Simulation summary

Ba7Sr6Hg(O2)14 in P1, No. 1 was studied in DFT-r2SCAN, where its volume equals 15.6 Å³/atom.

TiTa2N3 in P6_3/mmc, No. 194 was studied in DFT-r2SCAN, where its net magnetic moment equals 0.00 μB/atom.

Zr2SiTeSe in P4/nmm, No. 129 was studied in DFT-r2SCAN, where its density equals 6.43 g/cm³, its energy above competing phases equals 53 meV/atom, its cohesive energy equals 5.30 eV/atom and its states at Fermi level equals 0.47 per eV per atom.

TaCoAs in Pnma, No. 62 was studied in DFT-r2SCAN, where its largest atomic moment equals 0.80 μB, its magnetisation equals 0.22 T, its size of the spin polarisation at Fermi level equals 6 % and its lead of parallel spins over the best other order equals 15 meV per magnetic atom.